Calculated properties

Crystal  Case  Theory  Remark  Apparent activation energy relative to the separated reactants [eV]  Energy barrier with respect to the adsorbed state [eV]  ΔE<sub>TS</sub>, inhibited minus uninhibited surface, each at its best site [eV]  ΔE<sub>r</sub> for forming the adsorbed products from the non-interacting reactants [eV]
clean TiN(100)  reaction Mo(cht)(CO)3 → C10H7MoO3* + H* (by C-H scission, on the surface's metal atoms; Mo(cht)(CO)3 = tricarbonyl(cycloheptatriene)molybdenum) at a full inhibitor layer of bis(dimethylamino)dimethylsilane (bound by SiMe2(NMe2)2 → SiC4H12N* + C2H6N*; 1.1 per nm²), less one molecule per cell,, slab cell with a surface area of 1.78 nm²  rev-vdW-DF2//r²SCAN+rVV10  not checked against measurements  -0.20  1.39  -0.04  -0.57